{"compound": "NiBi2SiO6", "space_group": "R3", "method": "PBEsol+U", "remark": "doubtful", "net magnetic moment μ [μB per atom]": 0.20}